Simulation summary

With PBE, we obtain for orthorhombic NaOH (Cmc21) a net magnetization of 0.00 μB per atom.

With r2SCAN, we obtain for monoclinic BeC3N2 (P21) a net magnetization of 0.00 μB per atom.

With PBE, we obtain for tetragonal CrCsF3 (P4/mbm) a net magnetization of 0.00 μB per atom.

Calculations on UOs2P2 (I4/mmm) with r2SCAN yield a net magnetization of 0.00 μB per atom.

With r²SCAN+rVV10, we obtain for trigonal Al2Mg2Se3S2 (P-3m1) a net magnetization of 0.00 μB per atom.

Calculations on GdAlWO6 (Pna21) with r²SCAN+U yield a net magnetization of 0.00 μB per atom.

Calculations on orthorhombic Lu3O3N (Cmcm) with r²SCAN+rVV10 yield a net magnetization of 0.00 μB per atom.

With r2SCAN, we obtain for Pr3Ru3I (R-3m) (remark: 4f moments left out; the magnetic order is undecided) a net magnetization of 0.34 μB per atom.

Calculations on rhombohedral CaSiO3 (R-3) with r2SCAN yield a net magnetization of 0.00 μB per atom.

Calculations on hexagonal PtThC6 (P6/mmm) with r²SCAN+rVV10 yield a net magnetization of 0.00 μB per atom.

With r²SCAN+rVV10, we obtain for monoclinic Hg2Pb3Br6 (C2/m) a net magnetization of 0.00 μB per atom.

Calculations on trigonal SnCl2 (P3) with optB86b-vdW yield a net magnetization of 0.00 μB per atom.

With PBE, we obtain for Zr2SiO6 (C2/c) a net magnetization of 0.00 μB per atom.

With r²SCAN+rVV10, we obtain for tetragonal BeNaP (P4/nmm) a net magnetization of 0.00 μB per atom.

With PBE, we obtain for L12 SnNi3 a net magnetization of 0.00 μB per atom.

Calculations on triclinic V3Fe2Li3O8 (P-1) with r²SCAN+U yield a net magnetization of 0.12 μB per atom.

With r²SCAN+rVV10, we obtain for tetragonal RbBr2F (P4/mmm) a net magnetization of 0.00 μB per atom.

Calculations on trigonal ScZnLiN2 (P3m1) with r²SCAN+rVV10 yield a net magnetization of 0.00 μB per atom.

With r2SCAN, we obtain for BaIrP (P213) a net magnetization of 0.00 μB per atom.

Calculations on orthorhombic PdCs2O2 (Cmcm) with PBE yield a net magnetization of 0.00 μB per atom.

With PBE, we obtain for Tl2PtF6 (P-3m1) a net magnetization of 0.00 μB per atom.

With r²SCAN+rVV10, we obtain for trigonal Zn7Cs4Te5O24 (P312) a net magnetization of 0.00 μB per atom.

Calculations on rhombohedral Ta4ZrN5 (R-3m) with r2SCAN yield a net magnetization of 0.00 μB per atom.

Calculations on hexagonal Os3Th7 (P63mc) with r2SCAN yield a net magnetization of 0.00 μB per atom.